DFT results

Task: estimate the r²SCAN result for hexagonal close-packed Os(101̄0) (11.9 Å thick film).
Answer: DOS near E_F (about ±0.2 eV) 0.843 states/eV per atom

Q: What does GGA-PBE give for GaPb₂Sn₂(100) in P2/c, No. 13 (6.1 Å thick film) (remark: doubtful)?
A: The DOS near E_F (about ±0.2 eV) is 0.327 states/eV per atom.

Task: estimate the GGA-PBE result for 1T-Se₂Ti in P3̄m1, No. 164.
Answer: DOS near E_F (about ±0.2 eV) 0.309 states/eV per atom and ⟨v_F⟩ 4.178 10⁵ m/s

Q: What does WC give for AuCoLi₂Mg₄ in R3̄m, No. 166?
A: The DOS near E_F (about ±0.2 eV) is 0.527 states/eV per atom.

Task: estimate the PW91 result for CGeNbSi(112̄0) in P3m1, No. 156 (7.3 Å thick film) (remark: doubtful).
Answer: DOS near E_F (about ±0.2 eV) 0.352 states/eV per atom

Task: estimate the WC result for the (110) surface of TiVSi4 in F222 (8.1 Å film).
Answer: DOS near E_F (about ±0.2 eV) 0.634 states/eV per atom

Q: What does r²SCAN+SOC give for CNZr₂(110) in P4/mmm, No. 123 (13.8 Å thick film)?
A: The DOS near E_F (about ±0.2 eV) is 0.243 states/eV per atom.

Q: What does GGA-PBEsol give for Co₃Fe(111) in Pm3̄m, No. 221 (8.0 Å thick film)?
A: The DOS near E_F (about ±0.2 eV) is 1.030 states/eV per atom, the degree of spin polarisation around E_F is -61.74 % and the largest local magnetic moment (spin contribution) is 2.713 μ_B.

Task: estimate the r²SCAN result for CrN₂Ti(110) in P4/mmm, No. 123 (6.2 Å thick film).
Answer: DOS near E_F (about ±0.2 eV) 0.167 states/eV per atom, degree of spin polarisation around E_F -32.74 % and largest local magnetic moment (spin contribution) 3.057 μ_B

Task: estimate the DFT-LDA result for CoNi(112̄0) in R3̄m, No. 166 (3.7 Å thick film).
Answer: DOS near E_F (about ±0.2 eV) 1.626 states/eV per atom and largest local magnetic moment (spin contribution) 1.879 μ_B

Task: estimate the GGA-PBE result for 4H-Ag.
Answer: DOS near E_F (about ±0.2 eV) 0.274 states/eV per atom and ⟨v_F⟩ 13.96 10⁵ m/s

Q: What does r²SCAN give for ullmannite-type PdSbTe(001) (13.3 Å thick film)?
A: The DOS near E_F (about ±0.2 eV) is 0.410 states/eV per atom.

Task: estimate the GGA-PBEsol result for the (110) surface of NbRu2Ti in Fm-3m (8.7 Å film) (remark: doubtful).
Answer: DOS near E_F (about ±0.2 eV) 0.717 states/eV per atom

Q: What does AM05 give for MnRbTe₂(100) in I4̄m2, No. 119 (8.6 Å thick film)?
A: The DOS near E_F (about ±0.2 eV) is 0.399 states/eV per atom, the degree of spin polarisation around E_F is 59.16 % and the largest local magnetic moment (spin contribution) is 4.207 μ_B.

Task: estimate the GGA-PBE result for Fe₅Ni(010) in Cmmm, No. 65 (7.8 Å thick film).
Answer: DOS near E_F (about ±0.2 eV) 0.966 states/eV per atom, degree of spin polarisation around E_F -27.31 % and largest local magnetic moment (spin contribution) 2.844 μ_B

Q: What does AM05 give for NNa₃ in P6/mmm, No. 191 (remark: doubtful)?
A: The DOS near E_F (about ±0.2 eV) is 0.104 states/eV per atom.

Task: estimate the GGA-PBE result for L1₀-ordered AgAu(110) (10.3 Å thick film).
Answer: DOS near E_F (about ±0.2 eV) 0.296 states/eV per atom

Task: estimate the GGA-PBEsol result for GeSiW(110) in I4mm, No. 107 (11.6 Å thick film).
Answer: DOS near E_F (about ±0.2 eV) 0.605 states/eV per atom

Task: estimate the GGA-PBEsol result for the (100) surface of WP2 in C2/m (14.8 Å film).
Answer: DOS near E_F (about ±0.2 eV) 0.418 states/eV per atom

Task: estimate the GGA-PBEsol result for Rh₂Th(101̄0) in P6₃/mmc, No. 194 (8.1 Å thick film).
Answer: DOS near E_F (about ±0.2 eV) 0.743 states/eV per atom

Q: What does GGA-PBEsol give for HfZr in P-6m2?
A: The DOS near E_F (about ±0.2 eV) is 0.925 states/eV per atom and the ⟨v_F⟩ is 3.054 10⁵ m/s.

Q: What does DFT-LDA give for a sheet of TiSn2Se6 in R-3 (1 layer)?
A: The DOS near E_F (about ±0.2 eV) is 0.409 states/eV per atom.

Task: estimate the GGA-PBE result for FeNi(100) in P4/nmm, No. 129 (7.5 Å thick film).
Answer: DOS near E_F (about ±0.2 eV) 1.103 states/eV per atom, degree of spin polarisation around E_F -69.27 % and largest local magnetic moment (spin contribution) 2.855 μ_B

Q: What does DFT-LDA give for AlB2-type MgB2 in P6/mmm?
A: The DOS near E_F (about ±0.2 eV) is 0.230 states/eV per atom and the ⟨v_F⟩ is 8.489 10⁵ m/s.